Computed values

formula & case & method & remark & result \\
\hline
decomposition of CH$_3$CH(CH$_3$)OH* into CH$_3$C(CH$_3$)OH* and H* over Rh(111) with MeCp preadsorbed at 1.9 × 10¹⁴ cm⁻² & surface cell area 1.57 nm² & RPBE//rev-vdW-DF2 & the reactant is unbound in this method, so this means little & activation barrier from the adsorbed reactant 1.16 eV \\
bond-scission step acac(ad) → CH$_3$C(O)CHC(CH$_2$)O(ad) + H(ad) on the Ir(100) facet & acac: acetylacetonate & rev-vdW-DF2 & this method missed its lab check & activation barrier from the adsorbed reactant 0.52 eV \\
bond scission in adsorbed SiH$_2$F$_2$ yielding SiH$_2$F* + F* on the Ni/Si termination of NiSi(010) (Miller indices for b < a < c) & - & RPBE//rev-vdW-DF2 & - & activation barrier from the adsorbed reactant 0.85 eV; energy of the transition state relative to the gas-phase reactant 0.64 eV \\
MoF$_2$* → MoF* + F* on the Mo/Si-terminated (110) surface of tetragonal MoSi$_2$ & - & rev-vdW-DF2 & this method missed its lab check & activation barrier from the adsorbed reactant 0.76 eV \\